{"formula": "amorphous form of InGaZnO4", "case": "O atom (bonded to 1 In and 2 Ga at 1.85 to 2.19 Å), melt-quench model no. 3, without defects", "xc": "LAK on r2SCAN geometries", "remark": "such values missed their lab check; a learned potential made the glass", "C_Q (e²qQ/h) of ¹⁷O [MHz]": 3.95}
{"formula": "amorphous InGaO_x (In/Ga = 1/5)", "case": "O atom (bonded to 1 In and 2 Ga; 3.99 Å from the defect) at an O vacancy (charge +2; the missing O was bonded to 3 Ga; nearest metals Ga at 2.1 Å, Ga at 2.6 Å, Ga at 2.7 Å, Ga at 3.1 Å and Ga at 3.4 Å)", "xc": "r²SCAN", "remark": "such values missed their lab check; a learned potential made the glass; includes a lasting rearrangement of the glass; the sign means little, as η is near 1", "C_Q (e²qQ/h) of ¹⁷O [MHz]": -2.44, "EFG tensor asymmetry": 0.93}
{"formula": "amorphous In2O3", "case": "O atom (bonded to 3 In at 2.06 to 2.16 Å), defect-free, quenched sample 4", "xc": "LAK on r2SCAN geometries", "remark": "such values missed their lab check; a learned potential made the glass", "C_Q (e²qQ/h) of ¹⁷O [MHz]": 4.00}
{"formula": "amorphous multicomponent oxide with In, Ga and Zn cations in a mole ratio of 2:3:1", "case": "O atom (bonded to 1 In and 2 Ga; 3.67 Å from the defect) at an O vacancy (charge 0; the missing O was bonded to 1 In, 1 Ga and 1 Zn; nearest metals Ga at 1.4 Å, Zn at 2.0 Å, In at 2.0 Å, In at 3.3 Å and Zn at 3.4 Å)", "xc": "r²SCAN", "remark": "such values missed their lab check; a learned potential made the glass; the sign means little, as η is near 1", "C_Q (e²qQ/h) of ¹⁷O [MHz]": -4.66, "EFG tensor asymmetry": 0.96}
{"formula": "amorphous In-Ga-Zn oxide (In:Ga:Zn = 3:1:1)", "case": "O atom (bonded to 1 In and 2 Zn; 3.42 Å from the defect) at interstitial H (charge -1; as H on metal; nearest metals Zn at 1.7 Å, In at 1.9 Å, Zn at 2.5 Å, Ga at 3.0 Å and In at 3.1 Å)", "xc": "r²SCAN", "remark": "such values missed their lab check; a learned potential made the glass; usually not the lowest form at this charge", "C_Q (e²qQ/h) of ¹⁷O [MHz]": 3.04, "EFG tensor asymmetry": 0.12}
{"formula": "amorphous In-Zn oxide (In:Zn = 2:1)", "case": "O atom (bonded to 4 In; 2.57 Å from the defect) at interstitial H (charge -1; as a hydroxyl; nearest metals In at 2.3 Å, Zn at 2.3 Å, In at 2.4 Å, In at 2.5 Å and In at 2.9 Å)", "xc": "LAK on r2SCAN geometries", "remark": "such values missed their lab check; a learned potential made the glass; it may ionize in a larger cell; metals trap two of the electrons, and in HSE06 such forms are almost never as stable as charge +1; includes a lasting rearrangement of the glass", "C_Q (e²qQ/h) of ¹⁷O [MHz]": 1.94}
{"formula": "amorphous multicomponent oxide with In, Ga and Zn cations in a mole ratio of 5:1:3", "case": "O atom (bonded to 2 In and 2 Zn at 1.99 to 2.20 Å), melt-quench model no. 3, without defects", "xc": "LAK on r2SCAN geometries", "remark": "such values missed their lab check; a learned potential made the glass", "C_Q (e²qQ/h) of ¹⁷O [MHz]": -1.56}
{"formula": "amorphous In-Ga-Zn oxide (In:Ga:Zn = 1:3:2)", "case": "O atom (bonded to 2 Ga and 2 Zn; 3.73 Å from the defect) at an O vacancy holding one H (charge -1; as H on metal; the missing O was bonded to 3 Ga; nearest metals Ga at 1.6 Å, Ga at 1.8 Å, Ga at 2.1 Å, Ga at 3.4 Å and Ga at 3.6 Å)", "xc": "LAK on r2SCAN geometries", "remark": "such values missed their lab check; a learned potential made the glass; metals trap two of the electrons, and in HSE06 such forms are almost never as stable as charge +1", "C_Q (e²qQ/h) of ¹⁷O [MHz]": -3.69}
{"formula": "amorphous multicomponent oxide with In, Ga and Zn cations in a mole ratio of 2:1:3", "case": "O atom (bonded to 1 Ga and 3 Zn; 2.89 Å from the defect) at an O vacancy holding one H (charge +1; as H on metal; the missing O was bonded to 1 In and 2 Zn; nearest metals Zn at 2.0 Å, Zn at 2.2 Å, In at 2.5 Å, Zn at 3.0 Å and In at 3.1 Å)", "xc": "HSE06 on r2SCAN geometries", "remark": "such values missed their lab check; a learned potential made the glass", "C_Q (e²qQ/h) of ¹⁷O [MHz]": -3.54}
{"formula": "amorphous multicomponent oxide with In, Ga and Zn cations in a mole ratio of 5:1:6", "case": "O atom (bonded to 3 In and 1 Zn at 2.01 to 2.38 Å), melt-quench model no. 1, without defects", "xc": "LAK on r2SCAN geometries", "remark": "such values missed their lab check; a learned potential made the glass", "C_Q (e²qQ/h) of ¹⁷O [MHz]": 3.69}
{"formula": "amorphous InZnO_x (In/Zn = 5/1)", "case": "O atom (bonded to 4 In; 3.99 Å from the defect) at interstitial H (charge -1; as H on metal; nearest metals Zn at 1.6 Å, In at 1.9 Å, In at 2.9 Å, Zn at 3.1 Å and In at 3.5 Å)", "xc": "r²SCAN", "remark": "such values missed their lab check; a learned potential made the glass; usually not the lowest form at this charge", "C_Q (e²qQ/h) of ¹⁷O [MHz]": -1.49, "EFG tensor asymmetry": 0.53}
{"formula": "amorphous multicomponent oxide with In, Ga and Zn cations in a mole ratio of 1:2:1", "case": "O atom (bonded to 1 In, 2 Ga and 1 Zn; 2.91 Å from the defect) at an O vacancy holding one H (charge +1; as H on metal; the missing O was bonded to 3 Ga; nearest metals Ga at 1.7 Å, Ga at 2.7 Å, Zn at 3.2 Å, Ga at 3.3 Å and Zn at 3.5 Å)", "xc": "LAK on r2SCAN geometries", "remark": "such values missed their lab check; a learned potential made the glass", "C_Q (e²qQ/h) of ¹⁷O [MHz]": -2.44}